Calculations on GeH3BrClF [Pnma] with r2SCAN+D3(BJ) yield a formation enthalpy of -0.47 eV per atom.
Calculations on K2CAs2 [C2/m] with optB86b-vdW yield a formation enthalpy of 0.00 eV per atom.
With DFT (LDA), we obtain for Pt4Cu5Al3 [P3m1] (remark: doubtful: it includes the strain energy of another functional's geometry) a formation enthalpy of -0.47 eV per atom.
With rVV10, we obtain for C4H3N3 [Pc] a formation enthalpy of 0.01 eV per atom.
Calculations on LaPtPdIn [P6_3mc] with DFT (LDA) (remark: doubtful: it includes the strain energy of another functional's geometry) yield a formation enthalpy of -0.86 eV per atom.
Calculations on SnAl2O4 [Cmcm] with DFT-PBEsol yield a formation enthalpy of -2.32 eV per atom.
With DFT (r2SCAN), we obtain for Hg3SnZnTe5 [R3m] (remark: doubtful: it includes the strain energy of another functional's geometry) a formation enthalpy of -0.13 eV per atom.
Calculations on Nb2Mn3Rh [P6_3/mmc] with hybrid DFT (HSE06) yield a formation enthalpy of 0.71 eV per atom.